Compound; Space group; Theory; Result
Zn2Au3Ba2; Cmcm; r²SCAN; "interband ε2 (0.5 eV) 72; interband ε2 (0.75 eV) 45; interband ε2 (1 eV) 32; interband ε2 (1.25 eV) 31; interband ε2 (1.5 eV) 23; interband ε2 (2 eV) 11"
ZnIn2Se4; Fd-3m; r²SCAN+rVV10; formation energy -0.71 eV/atom
SrLaSn6; R-3m; r²SCAN; "interband ε2 (0.5 eV) 141; interband ε2 (0.75 eV) 83; interband ε2 (1 eV) 53; interband ε2 (1.25 eV) 39; interband ε2 (1.5 eV) 30; interband ε2 (2 eV) 21"
CuBa2N2; I4/mmm; HSE06; "sizes of the largest moments within atomic spheres (N) 0.33 μB; sizes of the largest moments within atomic spheres (Cu) 0.22 μB"
SnCsIBr2 perovskite; P4/mmm; r²SCAN+rVV10 shifted to the HSE06 gap; "refractive index at 589 nm (across c) 2.71; refractive index at 589 nm (along c) 2.85"
Sn3WP6O24; R3; r²SCAN; "shear modulus 40.5 GPa; Young's modulus 98.6 GPa; Poisson ratio 0.22; density 3.93 g/cm³; hydrostatic bulk modulus 57.9 GPa; universal anisotropy index 0.70"
Ca2ScHfSb4; P2/m; r²SCAN+rVV10; "elastic constant (C11) 92.9 GPa; elastic constant (C12) 31.3 GPa; elastic constant (C13) 47.0 GPa; elastic constant (C22) 93.3 GPa; elastic constant (C23) 47.1 GPa; elastic constant (C33) 83.3 GPa"
La2Ni3PtGe4; P-4m2; r²SCAN; "mean Bader charge (La) 1.55 e; mean Bader charge (Ni) -0.36 e; mean Bader charge (Pt) -1.08 e; mean Bader charge (Ge) -0.23 e"
ordered MnI1.5Cl0.5; C2/m; r²SCAN+U+rVV10 shifted to the HSE06 gap; "onset of direct absorption at 1 per μm 3.95 eV; calculated onset above band gap 0.52 eV; onset of direct absorption at 10 per μm 4.56 eV; direct absorption at 589 nm 0.00 per μm; efficiency of an ideal solar cell 0.5 μm thick by direct absorption 0.1 %"
MgNbF6; C2/m; r²SCAN; hole mass (along b) 26 m_e
Sn2Rb2SbAs; P3m1; r²SCAN+rVV10; "electron mass (in the ab plane) 0.19 m_e; electron mass (along c) 0.36 m_e"
Y12Ni6Pt; Im-3; r²SCAN; "field gradient Vzz (Y) -3.04 ×10²¹ V/m²; field gradient's asymmetry (Y) 0.73; field gradient Vzz (Ni) 5.58 ×10²¹ V/m²; field gradient's asymmetry (Ni) 0.99; quadrupole coupling size (Ni) 21.9 MHz; highest NQR line (Ni) 12.6 MHz"